DFT results

r²SCAN+U predicts that CoSnF8 in P-1, triclinic (element: Li) has an average binding energy of interstitial Li of 6.95 eV/atom, an average Li insertion potential vs. Li metal of 6.95 V, a relative volume change on filling with lithium of 25.7 %, a lithium uptake in atoms per formula unit of 1 and an energy above competing phases after full Li insertion of 18 meV atom⁻¹.